DFT results

Compound, Symmetry, Method, Result
CsTbCdTe3, Cmcm, r2SCAN+rVV10, "rms displacement at 298 K (Cs, a) 0.149 Å; rms displacement at 298 K (Cs, b) 0.144 Å; rms displacement at 298 K (Cs, c) 0.186 Å; rms displacement at 298 K (Tb, a) 0.103 Å; rms displacement at 298 K (Tb, b) 0.135 Å; rms displacement at 298 K (Tb, c) 0.107 Å"
delta-Cr, -, r²SCAN, resistivity rise at 300 K 0.41 % per K; resistivity at 77 K 1.5 μΩ cm; resistivity of 8nm wire along best of three axes at 300 K 35 μΩ cm; current weighted mean free path at 300 K 6.6 nm; Drude lifetime at 300 K 16 fs; electronic thermal conductivity by Wiedemann Franz at 300 K 34 W/(m K)
Ca3Al3TaSi2O14, P321, r²SCAN, largest Pockels coefficient 0.96 pm/V; largest n3r 5.10 pm/V; largest n3r over the permittivity along the field 0.37 pm/V
B2BaF8, No. 12, r²SCAN, mean on site force constant (Ba) 85 N/m; mean on site force constant (B) 594 N/m; mean on site force constant (F) 221 N/m